bare monoclinic HfO2(001), surface Hf atom (bonded to 5 O and H, and to C of the adsorbate; 0.8 Å below the adsorbate-free surface's top heavy atom) beside intact adsorbed AlEt3, coverage 0.95 per nm²
functional: r2SCAN on r2SCAN+rVV10 geometries
remark: the surface is metastable, as it has a lower form; at best metastable, as a reacted form is lower
ground-state partial charge on Hf from Bader analysis: 2.56 e
Bader atomic charge q(Hf) in the core-hole final state, hole charge counted: 2.63 e